When C15 Co₂Nb is calculated with r2SCAN+rVV10, the DOS near EF (about ±0.4 eV) is 1.417 states/eV per atom.

When RuLaBa₂S₃O₃ (Fmm2) is calculated with SOGGA, the DOS near EF (about ±0.4 eV) is 0.392 states/eV per atom, the spin polarization P close to the Fermi level is 6.30 % and the largest local magnetic moment (spin contribution) is 1.465 μ_B.